DFT results

At the transition-state theory on r2SCAN+rVV10 (no better than guessing on published processes) level, the initial uptake of bis(ethylcyclopentadienyl)ruthenium after the inhibitor acetylacetone (enol) (100 Pa; a layer with a one-molecule gap in each cell wherever it stays) on Cu2O(100) with 5.6 bridging OH per nm² (a model of copper's native oxide) versus methylated amorphous SiO2 (a model of SiOCH), with 2.8 Si-CH3 and 1.4 OH per nm² (precursor at 10 Pa) (remark: this method missed its lab check on sticking probabilities; first steps on ideal surfaces, not a film's selectivity; one patch of a glass that a learned potential made; the slab may have a lower form; this approach missed its lab check on selectivity; uptake on SiOCH may be too high; uptake on oxidised Cu may be too low) shows a log10 of the uptake rate on oxidised Cu over that on SiOCH at 250 °C of 7.9 and a log10 of the uptake rate on oxidised Cu over that on SiOCH at 350 °C of 5.8. At the rev-vdW-DF2 on r2SCAN+rVV10 geometries level, the reaction Si-CH3 + NH3 → Si-NH2 + CH4 of one molecule with one Si-CH3 bond in organosilicate glass (SiCOH) with CH3/Si = 1/3 (Si$_{30}$C$_{10}$O$_{55}$H$_{30}$ model) (average of 3 typical bonds) (remark: barely checked against measurements; the glass is a bond-switching model; probably about 0.2 eV too low, to judge by coupled cluster on molecules) shows a barrier height ΔE‡ relative to the infinitely separated molecule and glass of 2.04 eV and an E$_{act}$ with respect to the molecule's most favorable state next to the bond of 2.35 eV. According to HSE06, interstitial Co in diamond cubic Si (space group Fd-3m) (charge +1, spin 1, about Td symmetry) has a combined contribution of all cobalt atoms to the net spin magnetisation of 1.81 electrons and a combined contribution of all silicon atoms to the net spin magnetisation of 0.19 electrons. According to transition-state theory on r2SCAN-D4//PBE0-D3(BJ), the gas-phase reaction Zr(NHtBu)(OMe)3 → Zr(NH2)(OMe)3 + Me2C=CH2 (remark: not checked against measurements) has a log10(k∞/s⁻¹) at 200 °C of -17.1, a log10(k∞/s⁻¹) at 300 °C of -11.7 and a log10(k∞/s⁻¹) at 400 °C of -7.9. At the r2SCAN-D4//ωB97X-D3(BJ) level, ion-pair production in the gas phase (e + W(CO)$_{2}$(PH$_{3}$) → PH$_{3}$⁺ + W(CO)$_{2}$⁻ + e) (remark: not checked against measurements) shows a thermochemical onset at 0 K of 10.05 eV. At the HSE06 on r2SCAN geometries level, 4H-SiC (P63mc) with N on 6.25% of the C sites (3.0×10²¹ cm⁻³) (periodic array of neutral dopants, site beside 4 Si (quasi-cubic), at the undoped r2SCAN lattice, site symmetry 3m, no spin-orbit coupling) (remark: not checked against measurements) shows a calculated undoped band-gap energy E$_{g0}$ of 3.137 eV. According to RPBE on r2SCAN+rVV10 geometries, a shorted capacitor of polar (Pca21) Hf0.5Zr0.5O2 (001) between W(110) electrodes (8 cation planes thick, ordered alloy, bcc W strained to fit the film, abrupt single-domain model, polarization counted from cubic fluorite, with 1/2 O removed for each outermost cation at its top interface, polarized away from the top interface) (remark: not checked against measurements) has a top-interface CBO shift from the stoichiometric-interface value of 0.00 eV. At the r²SCAN level, H_i defect in amorphous In-Ga-Zn oxide, cation ratio In:Ga:Zn = 1:3:2 (+1 charge state, OH with O bonded to Zn (2.08 Å) and In×2 (2.27/2.32 Å), d(H···O) = 2.12 Å to the next O) (remark: a learned potential made the glass; this method's wavenumbers just missed their lab check) shows an ω(O-H), harmonic stretch of 3654 cm^-1, a d_O-H of 0.971 Å and a Bader charge on H of 0.57 e.